amorphous In2O3 (a-In2O3), O atom (bonded to 3 In; 2.79 Å from the defect) at an O vacancy holding two H (charge 0; as two H on metals; the missing O was bonded to 4 In; nearest metals In at 2.1 Å, In at 2.2 Å, In at 2.4 Å, In at 2.9 Å and In at 3.9 Å)
functional: LAK on r²SCAN geometries
remark: such values missed their lab check; a learned potential made the glass
quadrupole coupling C_Q of ¹⁷O: 4.75 MHz

the reaction MoOCl3* + Si* → MoOCl2* + SiCl* on Mo(110) precovered with 10.7 Si per nm², 1.12 nm² cell
functional: harmonic transition-state theory on RPBE//rev-vdW-DF2
remark: the surface itself rearranges; an adsorbed state may be short-lived; may be too fast, as any rise to the separated fragments isn't counted
log10 of the forward rate constant in s⁻¹ (200 °C, per site at unit coverages): 12.6
log10 of the forward rate constant in s⁻¹ (300 °C, per site at unit coverages): 12.6
log10 of the forward rate constant in s⁻¹ (400 °C, per site at unit coverages): 12.6

reaction NH3* + Br* → NH2* + HBr* on Si-terminated Mo5Si3(110)
functional: harmonic transition-state theory on RPBE//rev-vdW-DF2
log10 of the forward rate constant in s⁻¹ (200 °C, per site at unit coverages): -2.4
log10 of the forward rate constant in s⁻¹ (300 °C, per site at unit coverages): 0.2
log10 of the forward rate constant in s⁻¹ (400 °C, per site at unit coverages): 2.0
log10 of the backward rate constant in s⁻¹ (300 °C, per site at unit coverages): 8.2

tetragonal rutile stannic oxide, C_O defect, total spin moment of 1 μB in the +5 charge state and 0 μB in the +4 charge state, with a metastable structure in the +5 charge state
functional: DFT-r2SCAN
remark: it has rearranged away from the named sites; one charge is never the lowest (negative U); the same atoms are lower as another defect; an unsure charge correction; one charge would lose its carrier to a band; from an extrapolated curve; such barriers missed their lab check, and real ones can be far lower
Marcus capture barrier (electron capture at charge +5): 0.08 eV
Marcus capture barrier (hole capture at charge +4): 0.43 eV

ordered AlSb0.75As0.25 [P-43m], C_i defect, ordered phase of the alloy
functional: r²SCAN+rVV10 with HSE06 band edges
remark: a lower state may be missing; spin-orbit coupling matters here, and is left out; a charge may not be stable
transition level above valence band (0/-1): 0.98 eV
transition level below conduction band (0/-1): 0.45 eV
transition level above valence band (-1/-2): 1.13 eV
transition level below conduction band (-1/-2): 0.29 eV

cubic diamond (carbon), Na_C defect, charge -2, spin 1/2, about C3v symmetry, nucleus: C with 4 C at 1.54 to 1.56 Å, 3.83 Å from the atom with the most spin, mean of 3 alike
functional: PBEsol on HSE06 geometries
remark: not a gapped ground state in this method
isotropic ¹³C hyperfine coupling a: 5.15 MHz
axial ¹³C hyperfine coupling b (A∥ = a + 2b): 0.30 MHz
net spin on the atom (in its Voronoi cell): 0.004 electrons

the aqueous conversion of [In(C6H6O7)(H2O)4]⁺ (pentagonal bipyramidal, singlet, ligand bound by 1 alcohol OH and 2 carboxyl O, protonated at carboxyl O and coordinated alcohol O) to [In(C6H6O7)(H2O)4]⁺ (octahedral, singlet, ligand bound by 1 alcohol O and 1 carboxyl O, protonated at carboxyl O ×2), ligand, in any protonation state: citrate
functional: ωB97M-V/SMD//B3LYP-D4 with no outer waters
remark: not checked against measurements
standard Gibbs energy change at 25 °C: -10.2 kJ/mol

reaction iPr-amd* → CH3CH(CH3)NC(CH2)NCH(CH3)CH3* + H* on Co/Si-terminated CoSi2(110), iPr-amd: N,N'-diisopropylacetamidinate
functional: optB88-vdW//rev-vdW-DF2
remark: not checked against measurements
reaction energy (each species adsorbed separately): 0.49 eV